DFT results

Hf3Ta2WN6 (P-6, hexagonal), ε_[1-100] = +2.4%, uniaxial by GGA-PBE -> density of states within about 0.4 eV of the Fermi energy 0.236 states/eV per atom, energy difference ΔE with respect to the unstrained lattice 7.785 meV atom⁻¹, σ_uniaxial (tensile > 0) 8.812 GPa
Ba3HfPb2O9 (P4/mmm) by r²SCAN (remark: doubtful) -> density of states within about 0.4 eV of the Fermi energy 0.029 states/eV per atom
Si6CGe5 (P3m1), -0.8% biaxial strain in the (0001) plane by GGA-PBE -> density of states within about 0.4 eV of the Fermi energy 0.082 states/eV per atom, energy difference ΔE with respect to the unstrained lattice 1.634 meV atom⁻¹, ⟨σ∥⟩ (tension positive) -1.548 GPa
Ta5P6 (P63/mcm, hexagonal) by vdW-DF-C09 -> density of states within about 0.4 eV of the Fermi energy 0.394 states/eV per atom
Ti2WMoAl12 (I4/mmm, tetragonal), under 6 GPa pressure by LAK -> density of states within about 0.4 eV of the Fermi energy 0.220 states/eV per atom
Ti2NbW3Al10 (P4mm, tetragonal), biaxial ε∥ = -1.5%, (110) plane by MS2 -> density of states within about 0.4 eV of the Fermi energy 0.469 states/eV per atom
YFe2 (P63/mmc) by GGA-PBE -> density of states within about 0.4 eV of the Fermi energy 1.042 states/eV per atom, spin polarization near the Fermi level -16.83 %, maximum site-projected spin moment 1.784 Bohr magnetons; vs measured: YFe2 (cubic, Fd-3m): ordered moment = 1.77 μB (for Fe, from net magnetization and neutron Y moment)
RuV3O8 (Pmmm) by GGA-PBEsol -> density of states within about 0.4 eV of the Fermi energy 0.598 states/eV per atom, spin polarization near the Fermi level 7.63 %, maximum site-projected spin moment 0.238 Bohr magnetons
Pd4SiGe3 (P21/m, monoclinic) by DFT-LDA -> density of states within about 0.4 eV of the Fermi energy 0.282 states/eV per atom
HfCoNiSi2 (P42/mmc, tetragonal) by r²SCAN -> density of states within about 0.4 eV of the Fermi energy 0.406 states/eV per atom, spin polarization near the Fermi level 7.07 %, maximum site-projected spin moment 0.883 Bohr magnetons
MoFeP (Pnma), +1.5% uniaxial strain along [001], other dimensions held by GGA-PBEsol -> density of states within about 0.4 eV of the Fermi energy 0.828 states/eV per atom, energy difference ΔE with respect to the unstrained lattice 4.096 meV atom⁻¹, σ_uniaxial (tensile > 0) 7.504 GPa
Zr4C3Si (P63/mmc, hexagonal) by r²SCAN+SOC (remark: doubtful) -> density of states within about 0.4 eV of the Fermi energy 0.203 states/eV per atom
Mg14SiBi (Amm2, orthorhombic), biaxial ε∥ = -0.75%, (001) plane by GGA-PBE -> density of states within about 0.4 eV of the Fermi energy 0.417 states/eV per atom, energy difference ΔE with respect to the unstrained lattice 0.749 meV atom⁻¹, ⟨σ∥⟩ (tension positive) -0.516 GPa
TaWMo2S8 (Imm2, orthorhombic), biaxial ε∥ = +1.2%, (010) plane by r²SCAN+D3(BJ) -> density of states within about 0.4 eV of the Fermi energy 0.195 states/eV per atom, energy difference ΔE with respect to the unstrained lattice 4.671 meV atom⁻¹, ⟨σ∥⟩ (tension positive) 3.341 GPa
Pd2CuIn (P3m1, trigonal), in the Ag2CuIn lattice by BLYP (remark: doubtful) -> density of states within about 0.4 eV of the Fermi energy 0.709 states/eV per atom
MgCdCuO3 (Cmcm, orthorhombic) by GGA-PBEsol (remark: doubtful) -> density of states within about 0.4 eV of the Fermi energy 0.325 states/eV per atom
Cu3Co3O8 (R-3m) by GGA-PBE -> density of states within about 0.4 eV of the Fermi energy 0.737 states/eV per atom, spin polarization near the Fermi level 10.08 %, maximum site-projected spin moment 2.057 Bohr magnetons
Hf2ZrNbO8 (P2, monoclinic) by r²SCAN (remark: doubtful) -> density of states within about 0.4 eV of the Fermi energy 0.325 states/eV per atom
Pt4Bi7Sb (R3, rhombohedral), biaxial ε∥ = +1.6%, (0001) plane by GGA-PBEsol -> density of states within about 0.4 eV of the Fermi energy 0.353 states/eV per atom, energy difference ΔE with respect to the unstrained lattice 4.099 meV atom⁻¹, ⟨σ∥⟩ (tension positive) 1.616 GPa
Ir2Ni6GeSi7 (Pm, monoclinic), biaxial ε∥ = -0.5%, (001) plane by r²SCAN -> density of states within about 0.4 eV of the Fermi energy 0.254 states/eV per atom, energy difference ΔE with respect to the unstrained lattice 0.615 meV atom⁻¹, ⟨σ∥⟩ (tension positive) -1.605 GPa
Al3B5N8 (P3m1) by DFT-LDA -> density of states within about 0.4 eV of the Fermi energy 0.191 states/eV per atom
NbSiCSn (Cm), on the lattice of GeSiCSn by GGA-PBEsol -> density of states within about 0.4 eV of the Fermi energy 0.470 states/eV per atom
HfWVC3 (P-3m1, trigonal), under 5 GPa pressure by GGA-PBEsol -> density of states within about 0.4 eV of the Fermi energy 0.424 states/eV per atom
CaMnSO2 (P4/mmm), at 4 GPa by DFT-LDA -> density of states within about 0.4 eV of the Fermi energy 0.301 states/eV per atom, maximum site-projected spin moment 2.145 Bohr magnetons